DFT results

InP (F-43m) with S replacing 3.12% of the P atoms (6.1×10²⁰ cm⁻³) (neutral dopant repeated periodically, cell clamped at the dopant-free r2SCAN+rVV10 lattice, SO coupling ignored) was studied in DFT (r2SCAN) (remark: the same calculation in HSE06 missed its lab check; the Fermi level is uncertain; the sampled k-points may miss some valleys), where its Fermi level above the valence band edge equals 1.989 eV and its rise of the absorption edge equals 0.988 eV.

Within HSE06 on r2SCAN geometries, InAs (F-43m) with Te on 3.12% of the As sites (5.6×10²⁰ cm⁻³) (periodic array of neutral dopants, at the undoped r2SCAN+rVV10 lattice, no spin-orbit coupling) (remark: this method missed its lab check; the sampled k-points may miss some valleys) is found to have a Fermi level above the valence band edge of 1.747 eV, a rise of the absorption edge of 1.474 eV, an optical effective mass of the electrons of 0.230 m_e and a unscreened plasma energy of 1.82 eV.

Within LAK on r2SCAN geometries, ZnO (P63mc) with Sc on 6.25% of the Zn sites (2.6×10²¹ cm⁻³) (periodic array of neutral dopants, at the undoped r2SCAN lattice, no spin-orbit coupling) (remark: the same calculation in HSE06 missed its lab check) is found to have a Fermi level above the valence band edge of 3.190 eV, a rise of the absorption edge of 1.954 eV, an optical effective mass of the electrons of 0.586 m_e and a unscreened plasma energy of 2.49 eV.

ZnO (P63mc) with Hf on 6.25% of the Zn sites (2.6×10²¹ cm⁻³) (periodic array of neutral dopants, at the undoped r2SCAN lattice, no spin-orbit coupling) was studied in HSE06 on r2SCAN geometries (remark: this method missed its lab check), where its Fermi level above the valence band edge equals 4.481 eV, its rise of the absorption edge equals 2.327 eV, its optical effective mass of the electrons equals 0.648 m_e and its unscreened plasma energy equals 3.36 eV.

Within TASK on r2SCAN geometries, monoclinic β-Ga2O3 (C2/m) with 2.5% of the Ga atoms replaced by Ge (9.5×10²⁰ cm⁻³) (ordered array of neutral impurities, 4 nearest-neighbor O, pure host's r2SCAN lattice, local symmetry Cs, spin-orbit coupling neglected) (remark: the same calculation in HSE06 missed its lab check; another form is close in energy, and other methods may prefer it) is found to have a Fermi level above the valence band edge of 4.910 eV, a rise of the absorption edge of 0.862 eV, an optical effective mass of the electrons of 0.441 m_e and a unscreened plasma energy of 1.72 eV.

Within DFT (r2SCAN), InAs (F-43m) with Te replacing 3.7% of the As atoms (6.6×10²⁰ cm⁻³) (neutral dopant repeated periodically, cell clamped at the dopant-free r2SCAN+rVV10 lattice, SO coupling ignored) (remark: the same calculation in HSE06 missed its lab check; the sampled k-points may miss some valleys) is found to have a Fermi level above the valence band edge of 1.486 eV, a rise of the absorption edge of 1.462 eV, an optical effective mass of the electrons of 0.239 m_e and a unscreened plasma energy of 1.95 eV.

Within TASK on r2SCAN geometries, zinc-blende SiC (3C, F-43m) containing 7.6×10²⁰ Te atoms/cm³ in place of 1.56% of the Si atoms (periodic neutral impurities, r2SCAN lattice of the undoped host, spin-orbit coupling neglected) (remark: the same calculation in HSE06 missed its lab check) is found to have a Fermi level above the valence band edge of 2.526 eV, an optical effective mass of the electrons of 0.355 m_e and a unscreened plasma energy of 2.42 eV.

Within DFT (r2SCAN), crystalline GaAs (F-43m) containing 6.25 Sn_Ga impurities per hundred Ga sites (1.4×10²¹ cm⁻³) (periodic neutral impurities, r2SCAN lattice of the undoped host, spin-orbit coupling neglected) (remark: the same calculation in HSE06 missed its lab check; the Fermi level is uncertain; the sampled k-points may miss some valleys) is found to have a Fermi level above the valence band edge of 1.708 eV and a rise of the absorption edge of 0.867 eV.

Within TASK on r2SCAN geometries, crystalline silicon (Fd-3m) with 7.7×10²⁰ cm⁻³ of antimony impurities occupying 1.56% of the lattice sites (periodic neutral impurities, r2SCAN lattice of the undoped host, spin-orbit coupling neglected) (remark: the same calculation in HSE06 missed its lab check) is found to have a Fermi level above the valence band edge of 1.232 eV, an optical effective mass of the electrons of 0.349 m_e and a unscreened plasma energy of 1.75 eV.

GaAs (F-43m) with Se replacing 3.12% of the As atoms (6.9×10²⁰ cm⁻³) (periodic neutral impurities, r2SCAN lattice of the undoped host, spin-orbit coupling neglected) was studied in HSE06 on r2SCAN geometries (remark: this method missed its lab check; the sampled k-points may miss some valleys), where its Fermi level above the valence band edge equals 2.000 eV, its rise of the absorption edge equals 0.751 eV, its optical effective mass of the electrons equals 0.201 m_e and its unscreened plasma energy equals 2.17 eV.

Within DFT (r2SCAN), monoclinic β-Ga2O3 (C2/m) with 2.5% of the Ga atoms replaced by Sn (9.5×10²⁰ cm⁻³) (uncharged dopants in a regular array, each next to 6 oxygen atoms, r2SCAN lattice as before doping, SOC ignored) (remark: the same calculation in HSE06 missed its lab check) is found to have a Fermi level above the valence band edge of 3.939 eV, a rise of the absorption edge of 0.981 eV, an optical effective mass of the electrons of 0.428 m_e and a unscreened plasma energy of 1.75 eV.

Within DFT (r2SCAN), Ti-doped InGaZnO4 (R3m, 11.1% of Zn sites substituted, 1.4×10²¹ cm⁻³) (Ga/Zn layer-ordered crystal, periodic neutral dopants, pristine r2SCAN cell, no SOC) (remark: the same calculation in HSE06 missed its lab check; the Fermi level is uncertain; dopant states pin the Fermi level, so the carrier count is an estimate) is found to have a Fermi level above the valence band edge of 3.322 eV and a rise of the absorption edge of 1.600 eV.

Zr-doped InGaZnO4 (R3m, 25% of In sites substituted, 3.1×10²¹ cm⁻³) (Ga/Zn layer-ordered crystal, periodic neutral dopants, pristine r2SCAN cell, no SOC) was studied in HSE06 on r2SCAN geometries (remark: this method missed its lab check; the Fermi level is uncertain), where its Fermi level above the valence band edge equals 4.841 eV and its rise of the absorption edge equals 1.852 eV.

antimony-doped 4H-SiC (P6_3mc) with [Sb_Si] = 7.6×10²⁰ cm⁻³ (1.56% of that sublattice) (neutral dopant in a periodic supercell, hexagonal site with 4 C neighbors, undoped r2SCAN lattice parameters, 3m site symmetry, without SOC) was studied in DFT (r2SCAN) (remark: the same calculation in HSE06 missed its lab check; another form is close in energy, and other methods may prefer it), where its Fermi level above the valence band edge equals 2.859 eV, its optical effective mass of the electrons equals 0.426 m_e and its unscreened plasma energy equals 1.56 eV.

In-substituted ZnO (P63mc, Zn-site dopant fraction 1.39%, dopant density 5.9×10²⁰ cm⁻³) (periodic neutral impurities, r2SCAN lattice of the undoped host, spin-orbit coupling neglected) was studied in DFT (r2SCAN) (remark: the same calculation in HSE06 missed its lab check), where its Fermi level above the valence band edge equals 2.018 eV, its rise of the absorption edge equals 0.873 eV, its optical effective mass of the electrons equals 0.401 m_e and its unscreened plasma energy equals 1.42 eV.

arsenic-doped 4H-SiC (P6_3mc) containing 1.0×10²¹ cm⁻³ of substitutional As_C (2.08% of that sublattice) (neutral dopant in a periodic supercell, hexagonal site with 4 Si neighbors, undoped r2SCAN lattice parameters, 3m site symmetry, without SOC) was studied in DFT (r2SCAN) (remark: the same calculation in HSE06 missed its lab check; another form is close in energy, and other methods may prefer it; the Fermi level is uncertain), where its Fermi level above the valence band edge equals 2.801 eV.

crystalline InAs (F-43m) containing 6.25 S_As impurities per hundred As sites (1.1×10²¹ cm⁻³) (neutral dopant repeated periodically, cell clamped at the dopant-free r2SCAN+rVV10 lattice, SO coupling ignored) was studied in HSE06 on r2SCAN geometries (remark: this method missed its lab check; the sampled k-points may miss some valleys), where its Fermi level above the valence band edge equals 1.792 eV, its rise of the absorption edge equals 1.529 eV, its optical effective mass of the electrons equals 0.249 m_e and its unscreened plasma energy equals 2.48 eV.

As-doped 3C-SiC (F-43m) with 6.25% of the Si sites substituted (3.0×10²¹ cm⁻³) (periodic neutral impurities, r2SCAN lattice of the undoped host, spin-orbit coupling neglected) was studied in HSE06 on r2SCAN geometries (remark: this method missed its lab check), where its Fermi level above the valence band edge equals 3.130 eV, its optical effective mass of the electrons equals 0.404 m_e and its unscreened plasma energy equals 3.21 eV.

SiGe (F-43m) with P replacing 3.12% of the Si atoms (7.3×10²⁰ cm⁻³) (long-range-ordered alloy, regularly spaced neutral dopants, constrained to the pristine r2SCAN cell, no SO coupling) was studied in LAK on r2SCAN geometries (remark: the same calculation in HSE06 missed its lab check), where its Fermi level above the valence band edge equals 1.307 eV, its optical effective mass of the electrons equals 0.406 m_e and its unscreened plasma energy equals 1.58 eV.

Within HSE06 on r2SCAN geometries, SnO2:Sb (P42/mnm, 4.17% of the Sn sublattice, [Sb] = 1.1×10²¹ cm⁻³) (periodic neutral impurities, r2SCAN lattice of the undoped host, spin-orbit coupling neglected) (remark: this method missed its lab check; the Fermi level is uncertain) is found to have a Fermi level above the valence band edge of 3.939 eV and a rise of the absorption edge of 1.303 eV.

Within LAK on r2SCAN geometries, Si3Ge (P-4m2) with P on 0.694% of the Si sites (2.5×10²⁰ cm⁻³) (ordered alloy, periodic array of neutral dopants, site beside 4 Si, at the undoped r2SCAN lattice, site symmetry -42m, no spin-orbit coupling) (remark: the same calculation in HSE06 missed its lab check; another form is close in energy, and other methods may prefer it; the sampled k-points may miss some valleys) is found to have a Fermi level above the valence band edge of 1.151 eV, an optical effective mass of the electrons of 0.449 m_e and a unscreened plasma energy of 0.878 eV.

Within TASK on r2SCAN geometries, C2/m β-Ga2O3 with 8.33% Zr-for-Ga substitution (3.2×10²¹ dopants per cm³) (uncharged dopants in a regular array, each next to 6 oxygen atoms, r2SCAN lattice as before doping, SOC ignored) (remark: the same calculation in HSE06 missed its lab check; the band is ill-defined, so it's taken as rigid; the Fermi level is uncertain; dopant states pin the Fermi level, so the carrier count is an estimate) is found to have a Fermi level above the valence band edge of 5.902 eV and a rise of the absorption edge of 1.858 eV.

Within HSE06 on r2SCAN geometries, SiGe (F-43m) with Sb on 6.25% of the Ge sites (1.5×10²¹ cm⁻³) (ordered alloy, periodic array of neutral dopants, at the undoped r2SCAN lattice, no spin-orbit coupling) (remark: this method missed its lab check; the sampled k-points may miss some valleys) is found to have a Fermi level above the valence band edge of 1.405 eV, an optical effective mass of the electrons of 0.374 m_e and a unscreened plasma energy of 2.32 eV.

P-doped 3C-SiC (F-43m) with 6.25% of the Si sites substituted (3.0×10²¹ cm⁻³) (periodic neutral impurities, r2SCAN lattice of the undoped host, spin-orbit coupling neglected) was studied in LAK on r2SCAN geometries (remark: the same calculation in HSE06 missed its lab check), where its Fermi level above the valence band edge equals 2.978 eV, its optical effective mass of the electrons equals 0.429 m_e and its unscreened plasma energy equals 3.12 eV.